PBEsol+D3 predicts that a monoclinic aluminium selenide(010) slab (#9) (13.4 Å thick film) (remark: doubtful: it includes the strain energy of another functional's geometry) has a surface energy of 0.59 J m-2.

r²SCAN gives an orthorhombic hafnia(100) slab (#29) (7.8 Å thick film) (remark: doubtful: it includes the strain energy of another functional's geometry) a surface energy of 1.54 J m-2.